First-principles data

molybdenum diphosphide [C2/m], -1.5% biaxial strain in the (001) plane by PET-OMat-S (machine-learned potential) -> lowest optical phonon frequency at Γ (imaginary shown as negative) 173.7 cm-1
BaLa2SnO6 [R3] by HSE06 -> lowest optical phonon frequency at Γ (imaginary shown as negative) 78.98 cm-1
Ca3GeO5 [P-43m] by HSE12 -> lowest optical phonon frequency at Γ (imaginary shown as negative) 147.3 cm-1
AuPd3 [I4/mmm], at 8 GPa by PBEsol -> lowest optical phonon frequency at Γ (imaginary shown as negative) 140.1 cm-1
Cd2Hg3S3Se2 [Imm2], +2.4% biaxial strain in the (001) plane, other dimensions held by PET-OMat-S (machine-learned potential) -> lowest optical phonon frequency at Γ (imaginary shown as negative) 23.46 cm-1
TiBaN2 [I-42d] by SevenNet-0+D3(BJ) (machine-learned potential) -> lowest optical phonon frequency at Γ (imaginary shown as negative) 87.15 cm-1
CdLi2GeSe2Te2 [Fmm2], +2% biaxial strain in the (010) plane by PBEsol -> lowest optical phonon frequency at Γ (imaginary shown as negative) 38.99 cm-1
Zn2Hg2SSe3 [R3m] by MACE-MPA-0 (machine-learned potential) -> lowest optical phonon frequency at Γ (imaginary shown as negative) 18.08 cm-1